Computed values

A Hf atom (bonded to 4 I, and to 2 F of the surface) of intact adsorbed HfI4 on surface-fluorinated (-111)-oriented monoclinic HfO2 (fluorine areal density 18.3 nm⁻²) (coverage 0.76 × 10¹⁴ cm⁻²) was studied in r2SCAN ΔSCF on r2SCAN+rVV10 geometries (remark: its lab check passed, but had no case like this; the surface is metastable, as it has a lower form; its calibration, in a metal, may not carry over; at best metastable, as a reacted form is lower; a bond of the surface opens; less sure for a transition metal in a compound), where its core-level Hf 4f7/2 binding energy (from the vacuum level of the adsorbate-free surface, calibrated to one measured line) equals 23.01 eV.